Computed values

We ran PBEsol on HSE06 geometries on a copper-for-lanthanum substitution (Cu_La) in hexagonal lanthanum sesquioxide (charge +1, spin 1/2, about C1 symmetry, nucleus: Cu with 4 O at 1.84 to 1.88 Å and 2 La at 3.21 Å, part of the defect, 3.65 Å from the atom with the most spin) (remark: transition-metal guests' couplings missed their lab check; a lower, rearranged state exists) and found that its copper-63 isotropic hyperfine parameter is -5.47 MHz and its dipolar ⁶³Cu hyperfine coupling A_dip (A∥ = A_iso + 2A_dip) is 1.67 MHz. We ran DD-PBE0 on HSE06 geometries on Cu on Ge's site in rutile GeO2 (P42/mnm) (charge +1, spin 2, about C2v symmetry, nucleus: Cu with 6 O at 1.90 to 1.98 Å, part of the defect and with the most spin) (remark: transition-metal guests' couplings missed their lab check; much of the isotropic part may be the PAW potential's error; the orbital term is left out, and may be large) and found that its copper-63 isotropic hyperfine parameter is -160 MHz.